{"formula": "SnSi2Ge3", "sg": "P2", "case": "Al substituting for Si (site 1 of 3), 1 in 8", "xc": "PW91", "calculated gap between filled and empty levels [eV]": 0.000}
{"formula": "In2Ga3As4Sb", "sg": "R3m", "case": "Cd(In) (next to 4 As), doped with 25% cadmium", "xc": "r2SCAN meta-GGA", "calculated gap between filled and empty levels [eV]": 0.000}
{"formula": "Ga3AlAsSb3", "sg": "R3m", "case": "V(Ga)⁰ (site 2 of 3), biaxially strained by -1.5% in the (0001) plane (ordered-cell indices), supercell of 32 atoms", "xc": "DFT (PBEsol)", "calculated gap between filled and empty levels [eV]": 0.000}
{"formula": "GeSi2", "sg": "P-3m1", "case": "Ga(Si) (next to 1 Ge and 3 Si), -1.2% (0001) biaxial strain ({111} of the parent cubic lattice), 1 out of 36 replaced", "xc": "DFT (PBEsol)", "calculated gap between filled and empty levels [eV]": 0.000}
{"formula": "Co4SiGe3", "sg": "R3", "case": "+1% biaxial epitaxial strain on (0001), i.e. {111} referred to the cubic parent cell", "xc": "rSCAN", "calculated gap between filled and empty levels [eV]": 0.000}
{"formula": "Al3Ga2P3As2", "sg": "Cm", "case": "neutral Al-on-Ga antisite (next to 3 As and 1 P), 30-atom cell", "xc": "TPSS", "calculated gap between filled and empty levels [eV]": 1.352}
{"formula": "WMo2Si6", "sg": "C222", "case": "neutral Si-on-W antisite, 36-atom cell", "xc": "DFT-LDA", "calculated gap between filled and empty levels [eV]": 0.000}
{"formula": "W3MoSSe7", "sg": "P3m1", "case": "Bi(W) (site 1 of 3), doped with 11.1% bismuth", "xc": "DFT (PBE)", "calculated gap between filled and empty levels [eV]": 0.000}
{"formula": "cubic Li3Bi", "sg": "Fm-3m", "case": "neutral Bi vacancy, 32-atom cell", "xc": "DFT (PBE)", "remark": "doubtful: the moment doesn't fit the electron count, so bands are partly filled on this k-mesh", "calculated gap between filled and empty levels [eV]": 0.000}
{"formula": "tungsten molybdenum sulfide WMoS4", "sg": "P-6m2", "case": "V(Mo)⁰, 24-site supercell", "xc": "r2SCAN meta-GGA", "calculated gap between filled and empty levels [eV]": 0.000}
{"formula": "lead tin selenide PbSnSe2", "sg": "R-3m", "case": "Li(i)⁰, 28-site supercell", "xc": "DFT (PBE)", "calculated gap between filled and empty levels [eV]": 0.000}
{"formula": "chalcopyrite cadmium tin diarsenide", "sg": "I-42d", "case": "As(Sn)⁰, 32-site supercell", "xc": "DFT-LDA", "calculated gap between filled and empty levels [eV]": 0.000}
{"formula": "SiSeS", "sg": "Pban", "case": "As(Se), on 1 of 16 sublattice sites", "xc": "HSEsol", "calculated gap between filled and empty levels [eV]": 1.464, "net spin moment of the cell [μB]": 1, "largest spin moment on one atom [μB]": 0.351}
{"formula": "WMo3Se2Te6", "sg": "P3m1", "case": "Al(Mo) (site 1 of 3), doped with 11.1% aluminum", "xc": "PBE+rVV10L", "calculated gap between filled and empty levels [eV]": 0.000}
{"formula": "Ga2AsBi", "sg": "P-4m2", "xc": "DFT (PBE)", "calculated gap between filled and empty levels [eV]": 0.000}
{"formula": "wurtzite indium mononitride", "case": "Cd(In), doped with 5.56% cadmium", "xc": "WC", "calculated gap between filled and empty levels [eV]": 0.000}
{"formula": "Si3CGe2", "sg": "P3m1", "case": "Sb(Si) (site 5 of 6), doped with 16.7% antimony", "xc": "DFT-LDA", "calculated gap between filled and empty levels [eV]": 0.000}
{"formula": "rhombohedral graphite (C)", "sg": "R-3m", "case": "neutral O interstitial, 32-atom cell", "xc": "PBE0", "calculated gap between filled and empty levels [eV]": 1.399}
{"formula": "magnesium cadmium zinc oxide MgCdZn2O4", "sg": "R3m", "case": "P(O) (next to 3 Cd and 1 Zn), doped with 6.25% phosphorus", "xc": "PBEsol+D3(BJ)", "calculated gap between filled and empty levels [eV]": 0.000}
{"formula": "InSb3Te6", "case": "V(Te)⁰ (site 1 of 6) in a sheet, 20-site supercell", "xc": "HSEsol", "calculated gap between filled and empty levels [eV]": 0.108}
{"formula": "SnSiGe2", "sg": "P-4m2", "case": "neutral O interstitial, 32-atom cell", "xc": "DFT (PBE)", "calculated gap between filled and empty levels [eV]": 0.018}
{"formula": "CaCdPCl", "sg": "Pmm2", "xc": "DFT (PBE)", "calculated gap between filled and empty levels [eV]": 0.000}
{"formula": "TlBiSe2 (thallium bismuth diselenide)", "sg": "R-3m", "case": "Bi(Tl)⁰, biaxially strained by +1.2% in the (0001) plane (ordered-cell indices), supercell of 28 atoms", "xc": "DFT (PBEsol)", "calculated gap between filled and empty levels [eV]": 0.000}
{"formula": "Sb2TeSe", "sg": "P3m1", "xc": "DFT-LDA", "calculated gap between filled and empty levels [eV]": 0.136}